Simulation summary

Q: What does PBEsol give for Ga2Mn2La (I4/mmm) (remark: not the ground state)?
A: The transverse sound velocity v_t of the polycrystalline aggregate is 2.135 km/s and the elastic-constant Debye temperature T_D is 271.0 K.

Task: estimate the HSE06 result for NiPtGeSi (Pmm2).
Answer: transverse sound velocity v_t of the polycrystalline aggregate 2.480 km/s and elastic-constant Debye temperature T_D 345.6 K